1. Al3PAsSb in Cm, (010) surface, 8.2 Å film: PBE EA 4.11 eV
2. cubic CdAuSb (110) in F$\bar{4}$3m, thickness t = 11.8 Å: LDA E$_{vac}$ − E$_F$ 4.66 eV
3. WTe2, sheet: PBE ionisation energy 4.69 eV
4. hexagonal SrRbCO$_3$F (11$\bar{2}$0) in P$\bar{6}$m2, thickness t = 7.9 Å: r2SCAN+D3(BJ) EA 1.31 eV